Simulation summary

According to HSE06, the (0001) surface of Pt2AuTe3 (P-3m1) (5.1 Å film) (remark: doubtful: it includes the strain energy of another functional's geometry) has a surface energy of 0.19 J/m².